{"formula": "CuAg5ZnO8", "sg": "Immm", "xc": "PBEsol+DMFT", "maximum long-time d-shell magnetic moment in the paramagnetic phase [Bohr magnetons]": 0.000, "maximum short-time (τ = 0) d-shell moment [Bohr magnetons]": 0.338, "quasiparticle mass enhancement": 1.000}
{"formula": "In2MnHf2S6", "sg": "C2/m", "xc": "PBEsol+DMFT", "maximum long-time d-shell magnetic moment in the paramagnetic phase [Bohr magnetons]": 4.730, "maximum short-time (τ = 0) d-shell moment [Bohr magnetons]": 4.759}
{"formula": "TaNbP2", "sg": "Pc", "xc": "PBEsol+DMFT", "maximum long-time d-shell magnetic moment in the paramagnetic phase [Bohr magnetons]": 0.012, "maximum short-time (τ = 0) d-shell moment [Bohr magnetons]": 1.712, "quasiparticle mass enhancement": 1.040}
{"formula": "Ni2SeS3", "sg": "P-3m1", "case": "sheet, 2 layers", "xc": "PBEsol+DMFT", "maximum long-time d-shell magnetic moment in the paramagnetic phase [Bohr magnetons]": 0.075, "maximum short-time (τ = 0) d-shell moment [Bohr magnetons]": 1.111, "quasiparticle mass enhancement": 1.141}
{"formula": "Co15ReFe16", "sg": "Fm-3m", "xc": "PBEsol+DMFT", "maximum long-time d-shell magnetic moment in the paramagnetic phase [Bohr magnetons]": 2.400, "maximum short-time (τ = 0) d-shell moment [Bohr magnetons]": 2.676}
{"formula": "LaNiO3", "sg": "R-3c", "xc": "PBEsol+DMFT", "maximum long-time d-shell magnetic moment in the paramagnetic phase [Bohr magnetons]": 0.574, "maximum short-time (τ = 0) d-shell moment [Bohr magnetons]": 1.357, "quasiparticle mass enhancement": 2.700}
{"formula": "VMoN2", "sg": "P-6m2", "case": "(11-20)-oriented surface, 4.2 Å thick film", "xc": "PBEsol+DMFT", "maximum long-time d-shell magnetic moment in the paramagnetic phase [Bohr magnetons]": 0.324, "maximum short-time (τ = 0) d-shell moment [Bohr magnetons]": 1.776, "quasiparticle mass enhancement": 1.288}
{"formula": "MnBiSe2Br", "case": "film, in (001) orientation,, around 13 Å in thickness", "xc": "PBEsol+DMFT", "remark": "not the ground state", "maximum long-time d-shell magnetic moment in the paramagnetic phase [Bohr magnetons]": 4.798, "maximum short-time (τ = 0) d-shell moment [Bohr magnetons]": 4.819}
{"formula": "Zr7CrN8", "sg": "R-3m", "xc": "PBEsol+DMFT", "maximum long-time d-shell magnetic moment in the paramagnetic phase [Bohr magnetons]": 2.449, "maximum short-time (τ = 0) d-shell moment [Bohr magnetons]": 2.776}
{"formula": "CsMnF4", "sg": "P4/n", "case": "Ni incorporated on the Mn sublattice, 1 of 4 replaced", "xc": "PBEsol+DMFT", "maximum long-time d-shell magnetic moment in the paramagnetic phase [Bohr magnetons]": 3.911, "maximum short-time (τ = 0) d-shell moment [Bohr magnetons]": 3.966}
{"formula": "Heusler MnCo2Sn", "case": "Zn incorporated on the Mn sublattice, 1 of 8 replaced", "xc": "PBEsol+DMFT", "maximum long-time d-shell magnetic moment in the paramagnetic phase [Bohr magnetons]": 3.574, "maximum short-time (τ = 0) d-shell moment [Bohr magnetons]": 3.723}
{"formula": "CuSeO4", "sg": "C2/c", "xc": "PBEsol+DMFT", "maximum long-time d-shell magnetic moment in the paramagnetic phase [Bohr magnetons]": 0.853, "maximum short-time (τ = 0) d-shell moment [Bohr magnetons]": 0.938}